Simulation summary

* CuO2Zn [P3m1]: r2SCAN+D3(BJ) near-Fermi-level density of states (DOS, window half-width ≈ 0.2 eV) 0.656 states/eV per atom, mean magnitude of the group velocity on the Fermi surface 2.240 10⁵ m/s
* In2S2Te [R3m], -2.25% uniaxial strain along [0001], other dimensions held: r2SCAN+D3(BJ) near-Fermi-level density of states (DOS, window half-width ≈ 0.2 eV) 0.225 states/eV per atom, E_strain 1.706 meV per atom, stress along the uniaxial loading direction (positive for tension) -1.025 GPa
* Ge2W [I4/mmm], +2.4% biaxial strain in the (110) plane: hybrid DFT (HSE06) near-Fermi-level density of states (DOS, window half-width ≈ 0.2 eV) 0.148 states/eV per atom, E_strain 25.05 meV per atom, ⟨σ∥⟩ (tension positive) 10.49 GPa
* Hf5RhRu4 [P4/mmm], -2% biaxial strain in the (001) plane: DFT (r2SCAN) (remark: doubtful) near-Fermi-level density of states (DOS, window half-width ≈ 0.2 eV) 0.402 states/eV per atom, E_strain 18.63 meV per atom
* Mn3FeNi4 [P4/mmm]: PBEsol+SOC near-Fermi-level density of states (DOS, window half-width ≈ 0.2 eV) 0.797 states/eV per atom, largest local magnetic moment (spin contribution) 3.392 μB, largest magnitude of the atomic orbital moment μL 0.061 μB
* Ta4IrMg3 [Pmmm]: r2SCAN+rVV10 near-Fermi-level density of states (DOS, window half-width ≈ 0.2 eV) 0.718 states/eV per atom
* AlRh2Ti [Fm-3m]: DFT-PBEsol near-Fermi-level density of states (DOS, window half-width ≈ 0.2 eV) 0.832 states/eV per atom, mean magnitude of the group velocity on the Fermi surface 2.603 10⁵ m/s, single-crystal elastic constant C11 197.5 GPa, single-crystal elastic constant C12 222.6 GPa, single-crystal elastic constant C44 102.5 GPa
* CrB-type BV, -0.75% uniaxial strain along [100]: LAK near-Fermi-level density of states (DOS, window half-width ≈ 0.2 eV) 0.282 states/eV per atom, mean magnitude of the group velocity on the Fermi surface 4.222 10⁵ m/s
* C3V4 [R-3m]: r2SCAN+SOC near-Fermi-level density of states (DOS, window half-width ≈ 0.2 eV) 0.460 states/eV per atom
* AlCoPtZr [F-43m]: BLYP near-Fermi-level density of states (DOS, window half-width ≈ 0.2 eV) 0.758 states/eV per atom, mean magnitude of the group velocity on the Fermi surface 2.779 10⁵ m/s, spin polarisation in the vicinity of the Fermi level -17.77 %, largest local magnetic moment (spin contribution) 1.312 μB
* BaPb2Zn [I4/mmm]: DFT (LDA) near-Fermi-level density of states (DOS, window half-width ≈ 0.2 eV) 0.484 states/eV per atom
* Pb5Sn3 [P4/mmm]: DFT (r2SCAN) (remark: doubtful) near-Fermi-level density of states (DOS, window half-width ≈ 0.2 eV) 0.397 states/eV per atom
* Cu3Pt [Pm-3m], -2% biaxial strain in the (110) plane: DFT (r2SCAN) near-Fermi-level density of states (DOS, window half-width ≈ 0.2 eV) 0.408 states/eV per atom, E_strain 9.106 meV per atom, ⟨σ∥⟩ (tension positive) -6.035 GPa
* Mo6Nb [R-3m]: TPSS near-Fermi-level density of states (DOS, window half-width ≈ 0.2 eV) 0.522 states/eV per atom
* YTiBr6 [Fm-3m]: DFT (LDA) near-Fermi-level density of states (DOS, window half-width ≈ 0.2 eV) 0.694 states/eV per atom, spin polarisation in the vicinity of the Fermi level 99.77 %, largest local magnetic moment (spin contribution) 0.809 μB
* Al3Cu2Ni2 [I4mm]: r2SCAN+rVV10 near-Fermi-level density of states (DOS, window half-width ≈ 0.2 eV) 0.328 states/eV per atom
* Pd2Sn3 [P6_3/mmc], -1.5% biaxial strain in the (10-10) plane: hybrid DFT (HSE06) near-Fermi-level density of states (DOS, window half-width ≈ 0.2 eV) 0.260 states/eV per atom, E_strain 4.267 meV per atom, ⟨σ∥⟩ (tension positive) -2.020 GPa
* IrCo2NiGa4 [R-3m]: DFT (LDA) near-Fermi-level density of states (DOS, window half-width ≈ 0.2 eV) 0.585 states/eV per atom, spin polarisation in the vicinity of the Fermi level -20.90 %, largest local magnetic moment (spin contribution) 0.454 μB
* Pt5Rh [P4/mmm], +3% biaxial strain in the (001) plane: DFT (r2SCAN) near-Fermi-level density of states (DOS, window half-width ≈ 0.2 eV) 1.776 states/eV per atom, ⟨σ∥⟩ (tension positive) 6.214 GPa
* CSiTi2 [P6_3/mmc]: vdW-DF3-opt1 (remark: doubtful) near-Fermi-level density of states (DOS, window half-width ≈ 0.2 eV) 0.373 states/eV per atom
* Mn3Si [Pm-3n], spins ferromagnetic: DFT (r2SCAN) near-Fermi-level density of states (DOS, window half-width ≈ 0.2 eV) 1.017 states/eV per atom, spin polarisation in the vicinity of the Fermi level 60.84 %, largest local magnetic moment (spin contribution) 1.597 μB; vs lab value: Mn3Si (Heusler type, Fm-3m): ordered moment 2 μB (for Mn, Mn I site, approximate)
* AgAl6Sn [P4/mmm], on the lattice of AgGa6Sn: GAM (remark: doubtful) near-Fermi-level density of states (DOS, window half-width ≈ 0.2 eV) 0.411 states/eV per atom
* HfTa2AlC3 [R3m]: DFT-PBEsol near-Fermi-level density of states (DOS, window half-width ≈ 0.2 eV) 0.523 states/eV per atom
* CoRhZr2 [Cmmm]: AM05 near-Fermi-level density of states (DOS, window half-width ≈ 0.2 eV) 0.907 states/eV per atom
* Ta3Ag [Cmmm], at 8 GPa: MGGAC near-Fermi-level density of states (DOS, window half-width ≈ 0.2 eV) 0.754 states/eV per atom, mean magnitude of the group velocity on the Fermi surface 4.205 10⁵ m/s
* AlCuPt2 [Cmmm]: DFT (LDA) near-Fermi-level density of states (DOS, window half-width ≈ 0.2 eV) 0.286 states/eV per atom, mean magnitude of the group velocity on the Fermi surface 7.816 10⁵ m/s, total-energy difference E − E_P4/mmm 49.31 meV per atom
* CoHf5Mn4 [P4/mmm], on the lattice of Hf5Ru4Co: hybrid DFT (HSE06) near-Fermi-level density of states (DOS, window half-width ≈ 0.2 eV) 0.482 states/eV per atom, spin polarisation in the vicinity of the Fermi level 0.66 %, largest local magnetic moment (spin contribution) 4.148 μB
* Ni4Au3In3 [P2/m]: HISS near-Fermi-level density of states (DOS, window half-width ≈ 0.2 eV) 0.330 states/eV per atom
* CoPbS2 [P4/nmm]: DFT-PBEsol near-Fermi-level density of states (DOS, window half-width ≈ 0.2 eV) 0.614 states/eV per atom, spin polarisation in the vicinity of the Fermi level -1.82 %, largest local magnetic moment (spin contribution) 0.136 μB
* Ag2Au4Ca [I4/mmm]: HLE17 near-Fermi-level density of states (DOS, window half-width ≈ 0.2 eV) 0.291 states/eV per atom
* Cr3N5W2 [P-6m2]: WC near-Fermi-level density of states (DOS, window half-width ≈ 0.2 eV) 0.796 states/eV per atom
* AlHf2Nb [Cmcm], -1% uniaxial strain along [001]: DFT (r2SCAN) near-Fermi-level density of states (DOS, window half-width ≈ 0.2 eV) 0.759 states/eV per atom, E_strain 1.090 meV per atom, stress along the uniaxial loading direction (positive for tension) -1.683 GPa